| Compound | Symmetry | Case | Functional | Remark | Result |
|---|---|---|---|---|---|
| 3C-SiC | F-43m, No. 216 | W<sub>Si</sub> defect, charge +1, 1 unpaired electron | HSE06 (partly with r²SCAN force constants) + T-matrix | not checked against measurements; the defect's scattering is probably a little low; a charged defect's resonance can depend on the cell's size; leaves out scattering by the defect's spin or reorientation; from a small supercell, whose images affect the defect strongly; the force constants are rough | lowest resonant phonon-scattering frequency (sharp or broad, from the scattering phase shifts) 3.4 THz |
| the reaction CNH* → NH* + C* on Si-terminated HfSi(210) (axes b < c < a) | - | - | optB88-vdW//rev-vdW-DF2 | the same calculation in rev-vdW-DF2 missed its lab check; the surface itself rearranges; a much lower path may exist | activation barrier from the adsorbed reactant 1.19 eV |
| the aqueous cleavage of the Si-O bond of Si(OH)2F-OSi(OH)3 (a cluster model of SiO2) by HF with H3PO4 | - | 3 further explicit waters, etchant at 1 mol/L, its parts already together, associative path | ωB97M-V/SMD//B3LYP-D4 | this method missed its lab check | electronic energy of the second intermediate relative to the separated reactants (adduct) -48.9 kJ/mol |
| gaseous NbCl5(SMe2) | - | name: pentachloro(dimethyl sulfide)niobium | ωB97M-V//ωB97X-D3(BJ) | - | S 3p share of the orbital emptied by vertical ionization 67 %; Cl 3p share of the orbital emptied by vertical ionization 19 %; H 1s share of the orbital emptied by vertical ionization 8 %; root-mean-square radius of the orbital emptied by vertical ionization 2.1 Å |
| VN | P-6m2 | dissolved Rh, rich limits set by the pure elements or spontaneous vacancies, ignoring other compounds | r²SCAN | not checked against measurements | equilibrium activation energy of diffusion as an interstitial, from its most stable site (V-rich) 8.67 eV; equilibrium activation energy of diffusion as an interstitial, from its most stable site (N-rich) 11.38 eV |
| uncoated RuO<sub>2</sub>(110) substrate | - | ordered monolayer of the amine C6H7N (R-NH2 → RNH2*, R = phenyl), 5.1 molecules per nm², 2 per cell | rev-vdW-DF2 | r2SCAN+rVV10's magnetism here may be an artefact; without spin, though the layer may be magnetic | mean number of bonds to the surface 1 per molecule; mean bond length from the molecule's N to the surface's Ru 2.25 Å |
| adsorbate-free (111) surface of CoSi<sub>2</sub> with Si/Co/Si as its top three atomic layers | - | surface Co atom (bonded to 7 Si, and to Al of the adsorbate; 0.6 Å below the adsorbate-free surface's top heavy atom) beside intact adsorbed AlMeCl2, coverage 0.91 per nm² | PBEsol ΔSCF on r²SCAN+rVV10 geometries | its lab check passed, but had no case like this; at best metastable, as a reacted form is lower | core-level Co 2p3/2 binding-energy shift (relative to the substrate's own line) 0.13 eV |
| hydroxylated monoclinic HfO2(-111), with 2.3 terminal OH and 2.3 bridging OH per nm² | - | O atom (in C6H14O2Ti; bonded to C and Ti, and to Hf of the surface) of the adsorbed product of the step O-H* + O-Ti(OiPr)3* → (O)2Ti(OiPr)2* + iPrOH (earlier: Ti(OiPr)4 binds at O-H and loses OiPr as iPrOH), coverage 0.76 per nm² | PBEsol ΔSCF on r²SCAN+rVV10 geometries | its lab check passed, but had no case like this; the product may have lower forms | core-level O 1s binding energy (from the vacuum level of the adsorbate-free surface, calibrated to one measured line) 536.03 eV; core-level O 1s binding-energy shift (relative to the substrate's own line) 0.68 eV |